{"compound": "TiSiGe", "space_group": "Amm2", "system": "-0.75% biaxial strain in the (010) plane", "method": "HISS", "computed band gap [eV]": 0.00}
{"compound": "Cs3RhF6", "space_group": "C2/m", "method": "optB88-vdW", "volume [Å³/atom]": 21.2}